Computed values

ωB97X-D3(BJ) run on the transition state of the gas-phase oxidative addition Ir(acac)(CO) + CH3CH2I → Ir(C2H5)(acac)I(CO), singlet path; acac: acetylacetonate finished: magnitude of the imaginary frequency = 364 cm-1, total Hirshfeld charge on the first reactant's atoms = -0.18 e